* the reaction Hhfac* → hfac* + H* on Rh(111), Hhfac: hexafluoroacetylacetone (enol), hfac: hexafluoroacetylacetonate: harmonic transition-state theory on RPBE//rev-vdW-DF2 log10(k_rev/s⁻¹) at 300 °C, per site at unit coverages 5.3, common logarithm of the reaction probability per molecule striking the surface from the gas at 300 °C -14.2
* reaction Ir(acac)3* → Ir(CH3C(O)CC(CH3)O)(acac)2* + H* on Ir(111) precovered with 15.5 Si per nm², 1.61 nm² cell, acac: acetylacetonate: harmonic transition-state theory on optB88-vdW//rev-vdW-DF2 (remark: the same calculation in rev-vdW-DF2 missed its lab check on clean surfaces' barriers; an adsorbed state may be short-lived) log10(k_rev/s⁻¹) at 300 °C, per site at unit coverages -6.0
* reaction Al(C2H5)2(hfac)* → Al(C2H5)2* + hfac* on Al-terminated θ-CuAl2(001), hfac: hexafluoroacetylacetonate: harmonic transition-state theory on optB88-vdW//rev-vdW-DF2 (remark: the same calculation in rev-vdW-DF2 missed its lab check on barriers; the surface itself rearranges; the barrier may be too low, as DFT didn't follow the whole path; DFT didn't follow the whole path) log10(k_rev/s⁻¹) at 300 °C, per site at unit coverages 4.9
* RuH(PF3)4* → Ru(PF3)4* + H* on Ru(0001): harmonic transition-state theory on RPBE//rev-vdW-DF2 (remark: the barrier may be too low, as DFT didn't follow the whole path) log10(k_rev/s⁻¹) at 300 °C, per site at unit coverages 5.3
* the reaction AlH(CH3)2* → AlH(CH3)* + CH3* on Al/Ni-terminated NiAl(110) precovered with 12.8 Al per nm², 0.94 nm² cell: harmonic transition-state theory on optB88-vdW//rev-vdW-DF2 (remark: the same calculation in rev-vdW-DF2 missed its lab check on clean surfaces' barriers; an adsorbed state may be short-lived; the surface itself rearranges) log10(k_rev/s⁻¹) at 300 °C, per site at unit coverages 10.0
* CH3OH* + F* -> CH3O* + HF* on Mo (110): harmonic transition-state theory on optB88-vdW//rev-vdW-DF2 (remark: the same calculation in rev-vdW-DF2 missed its lab check on barriers) log10(k_rev/s⁻¹) at 300 °C, per site at unit coverages 9.8
* splitting of CHCHC* into CHC* and CH* on the TaSi2(10-12) surface with silicon as the outermost layer: harmonic transition-state theory on r²SCAN+rVV10//rev-vdW-DF2 (remark: the same calculation in rev-vdW-DF2 missed its lab check on barriers; a much lower path may exist) log10(k_rev/s⁻¹) at 300 °C, per site at unit coverages -2.2
* elementary step MoO2Br2* → MoO2Br* + Br* on Si-terminated MoSi2(10-11) (hexagonal phase): harmonic transition-state theory on RPBE//rev-vdW-DF2 (remark: the surface itself rearranges) log10(k_rev/s⁻¹) at 300 °C, per site at unit coverages 8.3
* reaction Si3H8* + Cl* → SiH3SiH2SiH2* + HCl* on Si-terminated Mo3Si(110): harmonic transition-state theory on RPBE//rev-vdW-DF2 (remark: an adsorbate has partly split) log10(k_rev/s⁻¹) at 300 °C, per site at unit coverages 7.5
* reaction TiCl4* + Si* → TiCl3* + SiCl* on Si-terminated TiSi(210) (axes b < c < a): harmonic transition-state theory on optB88-vdW//rev-vdW-DF2 (remark: the same calculation in rev-vdW-DF2 missed its lab check on barriers) log10(k_rev/s⁻¹) at 300 °C, per site at unit coverages 5.4
* elementary step Mo(NH3)Cl4* → Mo(NH3)Cl3* + Cl* on β-Mo2N(001) (Mo/N termination): harmonic transition-state theory on r²SCAN+rVV10//rev-vdW-DF2 (remark: the same calculation in rev-vdW-DF2 missed its lab check on barriers) log10(k_rev/s⁻¹) at 300 °C, per site at unit coverages 7.5
* surface decomposition of SiFI3* to SiI3* + F* on the Si termination of TiSi2(111) in the C54 phase: harmonic transition-state theory on RPBE//rev-vdW-DF2 (remark: the path may rise further; only an estimate, as no saddle converged; further bonds break past the saddle) log10(k_rev/s⁻¹) at 300 °C, per site at unit coverages 2.9, common logarithm of the reaction probability per molecule striking the surface from the gas at 300 °C -12.3
* Si3H8(ad) → SiH3SiHSiH3(ad) + H(ad) on Ni/Si-terminated NiSi(111) precovered with 2.6 × 10¹⁴ Si atoms/cm², 1.16 nm² cell: harmonic transition-state theory on RPBE//rev-vdW-DF2 log10(k_rev/s⁻¹) at 300 °C, per site at unit coverages 0.8, common logarithm of the reaction probability per molecule striking the surface from the gas at 300 °C -12.3
* BC* dissociation into B* and C* on the Si-terminated CoSi2(111) surface: harmonic transition-state theory on rev-vdW-DF2 (remark: this method missed its lab check on barriers; the surface itself rearranges) log10(k_rev/s⁻¹) at 300 °C, per site at unit coverages 7.9
* the reaction RuO4* → RuO3* + O* on Al-terminated RuAl(100): harmonic transition-state theory on RPBE//rev-vdW-DF2 (remark: the barrier may be too low, as DFT didn't follow the whole path) log10(k_rev/s⁻¹) at 300 °C, per site at unit coverages 2.7, common logarithm of the reaction probability per molecule striking the surface from the gas at 300 °C 0.0
* surface reaction NbF* + H* → Nb* + HF* on the Si-terminated NbSi2(10-12) surface: harmonic transition-state theory on RPBE//rev-vdW-DF2 (remark: the surface itself rearranges; only an estimate, as no saddle converged) log10(k_rev/s⁻¹) at 300 °C, per site at unit coverages 13.1
* the reaction TiHBr3* → TiBr3* + H* on Al-terminated Al3Ti(110): harmonic transition-state theory on RPBE//rev-vdW-DF2 (remark: the program warned about an electronic state) log10(k_rev/s⁻¹) at 300 °C, per site at unit coverages 10.5
* reaction CH3N(a) → CH3(a) + N(a) on Al-terminated γ-TiAl(110): harmonic transition-state theory on rev-vdW-DF2 (remark: this method missed its lab check on barriers; a lower minimum than the products' lies just after the saddle) log10(k_rev/s⁻¹) at 300 °C, per site at unit coverages -2.3
* the reaction Co(iPr-amd)2* → Co(CH3CH(CH2)NC(CH3)NCH(CH3)CH3)(iPr-amd)* + H* on Co/Si-terminated CoSi(100), iPr-amd: N,N'-diisopropylacetamidinate: harmonic transition-state theory on RPBE//rev-vdW-DF2 (remark: may be bound too weakly, as this method favours another spin; the barrier may be too low, as DFT didn't follow the whole path) log10(k_rev/s⁻¹) at 300 °C, per site at unit coverages 8.0, common logarithm of the reaction probability per molecule striking the surface from the gas at 300 °C -13.7